{"compound": "LaGdO2", "space_group": "#166", "method": "r2SCAN meta-GGA", "maximum local moment m_max [μB]": 6.86, "Js [T]": 0.00, "magnitude of the spin polarization at the Fermi level [%]": 0.00, "energy by which FM order is favored over the best competing order [meV per magnetic atom]": -8}